crystal	symmetry	system	theory	remark	result
Na₃PTe₄	Pmn2₁	-	PBEsol+D3(BJ)	-	electron effective mass 0.82 m_e
La5SbBi4	I4/m	-2% uniaxial strain along [001]	DFT-r2SCAN	-	unit cell dimension a 10.53 Å; lattice parameter c 6.505 Å; ρ_calc 7.610 g/cm³; ⟨d_NN⟩ 3.253 Å; shortest bond length from La to its first coordination sphere 3.253 Å; maximum first-shell bond length around lanthanum 3.351 Å
RbZnInCl₆	P312	-	optPBE-vdW	-	volume per atom 29.8 Å³ per atom
LaIrH₆	R3̄m	-	DFT-PBEsol	-	volume per atom 9.0 Å³ per atom
theta-Al2O3	C2/m	-	BEEF-vdW	-	electron effective mass 0.38 m_e
BaSbO₃	C2/m	[001] axis strained uniaxially by +0.75%	DFT-HSE06	-	maximum first-shell bond length around antimony 2.250 Å; mean lateral strain ε_lat -0.222 %
PtTl₂F₆	P3̄m1	[11̄00] axis strained uniaxially by +3%	DFT-HSE06	-	photon energy at which the absorption coefficient reaches 10 μm⁻¹ 4.085 eV; reflectance at 589 nm 9.544 %; index of refraction at 589 nm 1.894; absorption index k at 589 nm 0.000; index of refraction at 193 nm 2.213; absorption index k at 193 nm 0.065
Ruddlesden–Popper K₃Cd₂F₇	-	-	DFT (LDA)	doubtful	harmonic mean of the directional hole effective masses 1.242 m_e